{"formula": "reaction Ru(chd)(CO)3* → Ru(CO)3* + chd* on Ru(10-15) precovered with 5.9 NH per nm²", "case": "1.69 nm² cell, chd: 1,3-cyclohexadiene", "xc": "optB88-vdW//rev-vdW-DF2", "remark": "the same calculation in rev-vdW-DF2 missed its lab check on clean surfaces' barriers; the layer rearranges into a higher form than its reference, and a lower one may exist; the search may have missed a lower arrangement of the layer; DFT didn't follow the whole path", "transition-state energy relative to the gas-phase reactant [eV]": -1.28}
{"formula": "the reaction Si2H6* → SiH3SiH2* + H* on Si-terminated Mo3Si(110) precovered with 17.7 F per nm²", "case": "1.35 nm² cell", "xc": "r2SCAN+rVV10//rev-vdW-DF2", "remark": "the same calculation in rev-vdW-DF2 missed its lab check on clean surfaces' barriers; the surface itself rearranges; the layer rearranges into a higher form than its reference, and a lower one may exist", "transition-state energy relative to the gas-phase reactant [eV]": 2.46}
{"formula": "conversion of one adsorbed N2H4 to 2 adsorbed NH2 species on the molybdenum (110) surface precovered by CO at an areal density of 7.1 per nm²", "case": "periodic surface cell of 1.12 square nanometres", "xc": "optB88-vdW//rev-vdW-DF2", "remark": "the same calculation in rev-vdW-DF2 missed its lab check on clean surfaces' barriers; any barrier to entering the layer is left out", "transition-state energy relative to the gas-phase reactant [eV]": -1.78}
{"formula": "the reaction NiCl2* → NiCl* + Cl* on Al/Ni-terminated NiAl(110) precovered with 22.4 Ni per nm²", "case": "0.94 nm² cell", "xc": "optB88-vdW//rev-vdW-DF2", "remark": "the same calculation in rev-vdW-DF2 missed its lab check on clean surfaces' barriers; the saddle has no imaginary mode on a rigid slab; the surface itself rearranges; the program warned about an electronic state; the layer rearranges into a higher form than its reference, and a lower one may exist; the saddle is mainly another motion than the bond's breaking", "transition-state energy relative to the gas-phase reactant [eV]": -3.82, "change in apparent activation energy relative to the clean surface, both measured from the gas phase [eV]": -0.95}
{"formula": "SiH2CH3–H bond-breaking step SiH3CH3* → SiH2CH3* + H* on Si-terminated CoSi2(111) with 3.6 CO nm⁻² preadsorbed", "case": "periodic surface cell of 1.12 square nanometres", "xc": "rev-vdW-DF2", "remark": "this method missed its lab check on clean surfaces' barriers; any barrier to entering the layer is left out", "transition-state energy relative to the gas-phase reactant [eV]": 0.23}
{"formula": "the reaction Rh(acac)(cod)* → Rh(cod)* + acac* on Rh(111) precovered with 4.5 C2H5 per nm²", "case": "1.57 nm² cell, acac: acetylacetonate, cod: 1,5-cyclooctadiene", "xc": "RPBE//rev-vdW-DF2", "remark": "the barrier may be too high, as the path starts above the reactants' lowest state", "transition-state energy relative to the gas-phase reactant [eV]": 5.44}
{"formula": "the reaction SiH3N(CH3)2* → SiH2N(CH3)2* + H* on Si-terminated tetragonal MoSi2(112) precovered with 3.6 (Cp) per nm²", "case": "1.65 nm² cell", "xc": "RPBE//rev-vdW-DF2", "remark": "the layer rearranges into a higher form than its reference, and a lower one may exist; the search may have missed a lower arrangement of the layer", "transition-state energy relative to the gas-phase reactant [eV]": 2.33}
{"formula": "reaction Ir(EtCp)(cod)* → Ir(cyclo[CCH2CH2CHCHCH2CH2CH])(EtCp)* + H* on Ir(211) precovered with 7.7 O per nm²", "case": "1.82 nm² cell, cod: 1,5-cyclooctadiene", "xc": "r2SCAN+rVV10//rev-vdW-DF2", "remark": "the same calculation in rev-vdW-DF2 missed its lab check on clean surfaces' barriers; the barrier may be too high, as the path starts above the reactants' lowest state; any barrier to entering the layer is left out", "transition-state energy relative to the gas-phase reactant [eV]": -0.84}
{"formula": "reaction SiH3N(CH3)2* → SiH2N(CH3)2* + H* on Ni-terminated δ-Ni2Si(100) (b < a < c) with 22.9 Ni per nm² preadsorbed", "case": "periodic surface cell of 1.05 square nanometres", "xc": "r2SCAN+rVV10//rev-vdW-DF2", "remark": "the same calculation in rev-vdW-DF2 missed its lab check on clean surfaces' barriers; may include the slab's own magnetism", "transition-state energy relative to the gas-phase reactant [eV]": -2.83, "change in apparent activation energy relative to the clean surface, both measured from the gas phase [eV]": -0.40}
{"formula": "reaction Ru(tmm)(CO)3* → Ru(CO)3* + tmm* on Al-terminated RuAl(100) precovered with 3.1 CH3CH(CH2)CH3 per nm²", "case": "1.61 nm² cell, tmm: trimethylenemethane", "xc": "RPBE//rev-vdW-DF2", "remark": "only an estimate, as no saddle converged", "transition-state energy relative to the gas-phase reactant [eV]": 4.61}
{"formula": "reaction AlH3(N(CH3)3)* → AlH2(N(CH3)3)* + H* on Al-terminated γ-TiAl(110) precovered with 8.8 CH3 per nm²", "case": "periodic surface cell of 1.37 square nanometres", "xc": "RPBE//rev-vdW-DF2", "remark": "the surface itself rearranges; counts from the reactant's rearranged layer; the search may have missed a lower arrangement of the layer; may include a further rebuilding of the surface; the layer is metastable", "transition-state energy relative to the gas-phase reactant [eV]": 0.84, "change in apparent activation energy relative to the clean surface, both measured from the gas phase [eV]": 1.58}
{"formula": "reaction Cu(P(CH3)3)(acac)* → Cu(acac)* + P(CH3)3* on Al-terminated θ-CuAl2(001) precovered with 1.6 acac per nm²", "case": "1.83 nm² cell, acac: acetylacetonate", "xc": "RPBE//rev-vdW-DF2", "remark": "the saddle has no imaginary mode on a rigid slab; the surface itself rearranges; any barrier to entering the layer is left out", "transition-state energy relative to the gas-phase reactant [eV]": -0.02}